Computed values

formula; space group; method; result
ScHfRu; Amm2; DFT (r2SCAN); "unscreened intraband plasma energy 3.80 eV; lowest bare plasma energy over all polarisations 3.14 eV; lowest volume plasmon energy E_p 13.69 eV; absorptance averaged over the solar spectrum in the opaque limit 46 %; luminous transmittance T_lum for a 10 nm thin film 23 %; hyperbolic spectral bandwidth Δ(ħω) 0.00 eV"
orthorhombic HfZn4; Imma, no. 74; DFT (r2SCAN); "unscreened intraband plasma energy 4.30 eV; lowest bare plasma energy over all polarisations 4.17 eV; lowest volume plasmon energy E_p 14.14 eV; −Re(ε)/Im(ε) at a wavelength of 633 nm 0.17; absorptance averaged over the solar spectrum in the opaque limit 41 %; luminous transmittance T_lum for a 10 nm thin film 22 %"
tetragonal Ag12ZnSn3; P4/mmm, no. 123; DFT (r2SCAN); "unscreened intraband plasma energy 7.05 eV; lowest bare plasma energy over all polarisations 6.54 eV; −Re(ε)/Im(ε) at a wavelength of 633 nm 2.7; absorptance averaged over the solar spectrum in the opaque limit 19 %; luminous transmittance T_lum for a 10 nm thin film 41 %; hyperbolic spectral bandwidth Δ(ħω) 0.00 eV"
rock salt YbP; -; DFT (r2SCAN); "unscreened intraband plasma energy 3.56 eV; lowest volume plasmon energy E_p 13.48 eV; absorptance averaged over the solar spectrum in the opaque limit 55 %; luminous transmittance T_lum for a 10 nm thin film 56 %; average imaginary part of the interband relative permittivity (800–2500 nm) 16"
La2Pd3Ge2; C2/m; DFT (r2SCAN); "unscreened intraband plasma energy 3.56 eV; lowest bare plasma energy over all polarisations 2.34 eV; lowest volume plasmon energy E_p 12.93 eV; absorptance averaged over the solar spectrum in the opaque limit 46 %; luminous transmittance T_lum for a 10 nm thin film 28 %; hyperbolic spectral bandwidth Δ(ħω) 0.00 eV"
Nb2Ni3B2; Cmmm; DFT (r2SCAN); "unscreened intraband plasma energy 3.34 eV; lowest bare plasma energy over all polarisations 2.07 eV; lowest volume plasmon energy E_p 19.97 eV; −Re(ε)/Im(ε) at a wavelength of 633 nm 0.03; absorptance averaged over the solar spectrum in the opaque limit 39 %; luminous transmittance T_lum for a 10 nm thin film 19 %"
orthorhombic Ca2Pd3Si5; Ibam, no. 72; DFT (r2SCAN); "unscreened intraband plasma energy 3.65 eV; lowest bare plasma energy over all polarisations 3.00 eV; lowest volume plasmon energy E_p 16.60 eV; −Re(ε)/Im(ε) at a wavelength of 633 nm 0.32; absorptance averaged over the solar spectrum in the opaque limit 40 %; luminous transmittance T_lum for a 10 nm thin film 34 %"
Y3Zr2Zn3; Immm; DFT (r2SCAN); "unscreened intraband plasma energy 2.93 eV; lowest bare plasma energy over all polarisations 2.00 eV; lowest volume plasmon energy E_p 13.77 eV; absorptance averaged over the solar spectrum in the opaque limit 44 %; luminous transmittance T_lum for a 10 nm thin film 24 %; hyperbolic spectral bandwidth Δ(ħω) 0.00 eV"
Y3Ru2Ag; P4/mmm; DFT (r2SCAN); "unscreened intraband plasma energy 4.28 eV; lowest bare plasma energy over all polarisations 3.56 eV; lowest volume plasmon energy E_p 11.54 eV; −Re(ε)/Im(ε) at a wavelength of 633 nm 0.15; absorptance averaged over the solar spectrum in the opaque limit 41 %; luminous transmittance T_lum for a 10 nm thin film 33 %"
HoPd2Ge; Pnma; DFT (r2SCAN); "unscreened intraband plasma energy 2.40 eV; lowest bare plasma energy over all polarisations 2.01 eV; lowest volume plasmon energy E_p 13.48 eV; absorptance averaged over the solar spectrum in the opaque limit 46 %; luminous transmittance T_lum for a 10 nm thin film 23 %; hyperbolic spectral bandwidth Δ(ħω) 0.00 eV"
MgRuSn; P4/nmm; DFT (r2SCAN); "unscreened intraband plasma energy 2.57 eV; lowest bare plasma energy over all polarisations 1.33 eV; lowest volume plasmon energy E_p 16.59 eV; absorptance averaged over the solar spectrum in the opaque limit 48 %; luminous transmittance T_lum for a 10 nm thin film 30 %; hyperbolic spectral bandwidth Δ(ħω) 0.01 eV"
hexagonal Ti4AgGaC2; P63/mmc, no. 194; DFT (r2SCAN); "unscreened intraband plasma energy 3.14 eV; lowest bare plasma energy over all polarisations 1.54 eV; lowest volume plasmon energy E_p 13.23 eV; absorptance averaged over the solar spectrum in the opaque limit 47 %; luminous transmittance T_lum for a 10 nm thin film 29 %; hyperbolic spectral bandwidth Δ(ħω) 0.00 eV"